With transition-state theory on rev-vdW-DF2//r2SCAN+rVV10, we obtain for the reaction SnH3* → SnH* + H2(g) (elimination from an adsorbed fragment; the group's H leaves with one of its own H atoms) at the two atoms of one dimer (Ge-SnH3 and Ge-H) on otherwise H-terminated Si(001)-(2×1) (slab model with a 2.36 nm² lateral cell) (remark: not checked against measurements; a higher saddle may lie on the way; the surface rearranged as it relaxed) a log10 of the rate constant of crossing the barrier in s⁻¹ (400 °C) of 4.4, a log10 of the rate constant of crossing the barrier in s⁻¹ (600 °C) of 6.3, a log10 of the rate constant of crossing the barrier in s⁻¹ (800 °C) of 7.5 and a log10 of the rate constant of crossing the barrier in s⁻¹ (1000 °C) of 8.4.
With transition-state theory on r2SCAN+rVV10, we obtain for the reaction BH2* + H* → BH* + H2(g) (elimination from an adsorbed fragment; the group's H leaves with the other site's H) at the two atoms of one dimer (Si-BH2 and Si-H) on otherwise H-terminated Si(001)-(2×1) (slab model with a 2.36 nm² lateral cell) (remark: not checked against measurements) a log10 of the rate constant of crossing the barrier in s⁻¹ (400 °C) of -6.6, a log10 of the rate constant of crossing the barrier in s⁻¹ (600 °C) of -2.0, a log10 of the rate constant of crossing the barrier in s⁻¹ (800 °C) of 0.8 and a log10 of the rate constant of crossing the barrier in s⁻¹ (1000 °C) of 2.8.
Calculations on the reaction O-Mo(NtBu)2(NMe2)* + H2O → O-Mo(NtBu)2(OH)* + HNMe2 (co-reactant's ligand exchange; following O-H* + Mo(NtBu)2(NMe2)2 → O-Mo(NtBu)2(NMe2)* + HNMe2; the grafted Mo is bonded to one O of the surface) on alpha-cristobalite SiO2 (101) surface, single silanol coverage 4.9 /nm² (slab model with a 1.63 nm² lateral cell) with transition-state theory on rev-vdW-DF2//r2SCAN+rVV10 (remark: r2SCAN+rVV10 missed its lab check on barriers; the products lie above the transition state) yield a log10 of the rate constant of crossing the barrier in s⁻¹ (from the adsorbed state, 300 °C) of 8.0 and a log10 of the rate constant of crossing the barrier in s⁻¹ (from the adsorbed state, 400 °C) of 8.6.